Calculated properties

## Fr2Pb(NO3)2Cl2 (space group I41/amd)
r²SCAN results
occupation n_3p per Cl atom: 5.6
band center ε_3p − E_VBM of occupied Cl states: -1.85 eV
occupation n_2p per O atom: 4.5
band center ε_2p − E_VBM of occupied O states: -3.71 eV

## SrNb4O11 (space group P6322)
HSE06 results
calculated direct gap E_g^dir: 4.33 eV
calculated band gap including spin-orbit coupling: 4.15 eV

## Ca3Au8Sn (space group R3m)
HSE06 results
calculated bandgap: 0.0 eV

## C10H8Cl2HgN2S2 (space group C2/c)
r2SCAN+rVV10 shifted to the HSE06 gap results
principal refractive index at 589 nm (axis inclined 41° to c): 1.83
refractive index along the b axis at 589 nm: 1.84
refractive index at 589 nm in a direction 43° from the a axis: 2.03

## Sc4CoPt3 (space group Pmmm)
r²SCAN results
intraband plasma frequency: 4.00 eV
rms Fermi velocity ⟨v_F²⟩^(1/2): 5.81 ×10⁵ m/s
interconnect figure of merit ρλ: 19.2 ×10⁻¹⁶ Ω m²
lowest Drude plasma frequency: 1.77 eV
ω_p,max: 6.01 eV
product of bulk resistivity and mean free path (ρ_0λ) along the optimal axis: 9.26 ×10⁻¹⁶ Ω m²

## Ba3Ga2Si2 (space group Immm)
r²SCAN results
formation enthalpy: -0.6 eV per atom

## Y6PtTe5 (space group C2/m)
r2SCAN+rVV10 results
imaginary part of the interband dielectric function at 0.5 eV: 24
imaginary part of the interband dielectric function at 0.75 eV: 18
imaginary part of the interband dielectric function at 1 eV: 16
imaginary part of the interband dielectric function at 1.25 eV: 13
imaginary part of the interband dielectric function at 1.5 eV: 11
imaginary part of the interband dielectric function at 2 eV: 6.1

## ScMgIrPt (space group F-43m)
r²SCAN results
formation enthalpy: -1.0 eV per atom

## MnTiTeO6 (space group P-31c)
r2SCAN+U results
m*_DOS (electrons): 1.5 m0
conduction band effective density of states N_c at 300 K: 4.5e+19 cm^-3
splitting between the lowest CB and the next like-spin CB: 0.00 eV
m_h*: 5.4 m0
valence-band density-of-states effective mass: 9.5 m0
effective density of states in the valence band at 300 K: 7.4e+20 cm^-3

## La2YRhPd2Sn3 (space group Amm2)
r²SCAN results
occupation n_4d per Rh atom: 8.4
occupied Rh 4d band centre relative to E_F: -2.35 eV
occupation n_4d per Pd atom: 9.3
occupied Pd 4d band centre relative to E_F: -3.36 eV
occupation n_5s per Sn atom: 1.3
occupied Sn 5s band centre relative to E_F: -7.49 eV

## Cu4Zn2Ga3 (space group C2/m)
r²SCAN results
color coordinate L*: 85
color coordinate a*: 0.00
colour coordinate b*: 3
C* (CIELAB color): 3

## C16H20Fe4MoN4O20 (space group I-42m)
r2SCAN+rVV10 results
formation enthalpy: -0.8 eV per atom

## GdHAt2 (space group P63/mmc)
r2SCAN+rVV10 results
volume: 29 Å3/atom

## C18H17NO (space group P-1)
r2SCAN+rVV10 results
formation enthalpy: -0.1 eV per atom

## RbSr2USe5 (space group Immm)
r2SCAN+rVV10 results
formation enthalpy: -1.8 eV per atom

## Ba2VSe4 (space group P21/m)
r2SCAN+rVV10 results
zz component of the V electric-field-gradient tensor in its principal axis system: -5.37 ×10²¹ V/m²
(V_xx − V_yy)/V_zz at the V site: 0.96
absolute value of eQV_zz/h at the vanadium nucleus: 6.76 MHz
frequency of the uppermost V NQR line: 1.31 MHz

## Y3Ni3Al (space group Cmcm)
r²SCAN results
shear modulus of elasticity: 22.9 GPa
E-modulus: 63.3 GPa
lateral contraction ratio ν: 0.38
D_calc: 5.82 g cm⁻³
bulk modulus (K): 88.2 GPa
universal anisotropy index A^U: 0.75

## NiPdTe6 (space group R-3)
r2SCAN+rVV10 results
color coordinate L*: 88
color coordinate a*: -2
colour coordinate b*: 1
C* (CIELAB color): 2

## La2Sc2CBi2 (space group I4/mmm)
r2SCAN+rVV10 results
nearest-neighbour Sc–C distance: 2.31 angstrom
nearest-neighbour La–C distance: 2.69 angstrom
nearest-neighbour Sc–Bi distance: 3.17 angstrom

## Tl5CeSe4 (space group C2/m)
HSE06 results
calculated direct gap E_g^dir: 1.68 eV

## ScTi3Co4 (space group P4/mmm)
r²SCAN results
imaginary part of the interband dielectric function at 0.5 eV: 22
imaginary part of the interband dielectric function at 0.75 eV: 10
imaginary part of the interband dielectric function at 1 eV: 8.4
imaginary part of the interband dielectric function at 1.25 eV: 11
imaginary part of the interband dielectric function at 1.5 eV: 16
imaginary part of the interband dielectric function at 2 eV: 20

## AsP2 (space group C2/m)
r2SCAN+rVV10 results
shear modulus of elasticity: 17.1 GPa
E-modulus: 41.9 GPa
lateral contraction ratio ν: 0.23
D_calc: 3.28 g cm⁻³
bulk modulus (K): 17.3 GPa
universal anisotropy index A^U: 6.1

## NbNi4Al5 (space group P4/mmm)
r²SCAN results
Re ε_r at 633 nm wavelength: -3.5
ε_2 at 633 nm: 16

## MgTi4GaC2 (space group P-6m2)
r²SCAN results
optical reflectivity R at 450 nm: 41 %
optical reflectivity R at 550 nm: 45 %
optical reflectivity R at 633 nm: 46 %
optical reflectivity R at 650 nm: 46 %